When the band of the twist of GeH2 bonded to two Si (mixed with the wag of GeH2 bonded to two Si; 2 modes per cell) at the reacting site before the step H* + H* → H2(g) (with one atom from each of two neighbouring top atoms that aren't dimerised (GeH-H and GeH-H); each site atom also has an outer H) on H:Si(001)-2×1 (simulation cell of 2.4 nm²) is calculated with r²SCAN+rVV10, the harmonic wavenumber of the band's lowest mode is 564 cm-1 and the harmonic wavenumber of the band's highest mode is 574 cm-1.
When the band of the antisymmetric deformation of CH3 bonded to Si (6 modes per cell) at the reacting site after the step O-H* + SiMe3(NMe2) → O-SiMe3* + HNMe2 on dried amorphous SiO2, with strained, exposed Si and 1.4 free OH per nm² (1.5 nm² cell) is calculated with r²SCAN+rVV10 (remark: such values missed their lab check in r2SCAN+rVV10; one small patch, and a learned potential made the glass; the product may have lower forms), the harmonic wavenumber of the band's lowest mode is 1433 cm-1 and the harmonic wavenumber of the band's highest mode is 1460 cm-1.
When the band of the rock of CH3 bonded to Si (mixed with the bend of OH bonded to two Al; the higher in wavenumber of 2 such; 4 modes per cell) at the reacting site after the step O-H* + SiMe2(NMe2)2 → O-SiMe2(NMe2)* + HNMe2 on hydroxylated alpha-Al₂O₃ (0001) carrying 15.3 × 10¹⁴ bridging OH/cm² (simulation cell of 1.4 nm²) is calculated with r²SCAN+rVV10 (remark: such values missed their lab check in r2SCAN+rVV10; the product may have lower forms), the harmonic wavenumber of the band's lowest mode is 744 cm-1, the harmonic wavenumber of the band's highest mode is 834 cm-1, the harmonic wavenumber (as seen by a field normal to the surface) is 812 cm-1 and the harmonic wavenumber (as seen by a field parallel to the surface) is 802 cm-1.
We ran r²SCAN+rVV10 on the band of the skeletal bend at CH bonded to two C (mixed with the skeletal bend at C bonded to two C and N; the 2nd highest in wavenumber of 3 such; 2 modes per cell) at the reacting site after the step OH* + aniline → NHPh* + H2O on hydroxylated m-HfO₂(1̄11) (2.3 terminal OH and 2.3 μ-OH per nm²) (simulation cell of 1.3 nm²) (remark: such values missed their lab check in r2SCAN+rVV10; the product may have lower forms) and found that its harmonic wavenumber of the band's lowest mode is 597 cm-1 and its harmonic wavenumber of the band's highest mode is 631 cm-1.
When the band of the O-H stretch of hydrogen-bonded OH bonded to Si (3 modes per cell) at the reacting site before the step O-H* + SiMe3(NMe2) → O-SiMe3* + HNMe2 on 4H-SiC(0001) slab with one OH adsorbed on every first-layer Si atom (simulation cell of 1.0 nm²) is calculated with r²SCAN+rVV10 (remark: an idealized termination), the harmonic wavenumber of the band's lowest mode is 3644 cm-1 and the harmonic wavenumber of the band's highest mode is 3657 cm-1.
When the band of the bend of GeH bonded to three Ge (6 modes per cell) at the reacting site after the step O-H* + HfCl4 → O-HfCl3* + HCl on fully passivated Ge(100)-2×1 with one OH on each dimer atom along one side of the row and one H on each along the other (simulation cell of 1.3 nm²) is calculated with r²SCAN+rVV10 (remark: the product may have lower forms), the harmonic wavenumber of the band's lowest mode is 528 cm-1 and the harmonic wavenumber of the band's highest mode is 568 cm-1.
We ran r²SCAN+rVV10 on the band of the scissor of NH2 bonded to Si (3 modes per cell) at the reacting site after the step N-H* + SiMe3(NMe2) → N-SiMe2(NMe2)* + CH4 on β-Si3N4(0001) with 6.0 NH2 and 6.0 NH per nm² (1.5 nm² cell) (remark: such values missed their lab check in r2SCAN+rVV10; the product may have lower forms) and found that its harmonic wavenumber of the band's lowest mode is 1525 cm-1 and its harmonic wavenumber of the band's highest mode is 1536 cm-1.
We ran r²SCAN+rVV10 on the band of the rock of NH2 bonded to Al (3 modes per cell) at the reacting site after the step N-H* + MoO2Cl2 → N-MoO2Cl* + HCl on AlN(101̄0) with NH₂ and H coadsorbed one per site on all first-layer Al and N atoms respectively (simulation cell of 0.9 nm²) (remark: the product may have lower forms; less sure, as it couples to atoms that were held) and found that its harmonic wavenumber of the band's lowest mode is 730 cm-1 and its harmonic wavenumber of the band's highest mode is 749 cm-1.